Computed values

LaCu5 (F-43m) / r2SCAN meta-GGA / density 8.326 g/cm³ / mean distance to the nearest neighbour 2.637 Å / lattice constant a 7.142 Å / mean distance from the La site to its 16 nearest neighbours 2.998 Å
Rh2Co3 (I4/mmm) / MACE-MPA-0 (machine-learned potential) / bulk modulus 228 GPa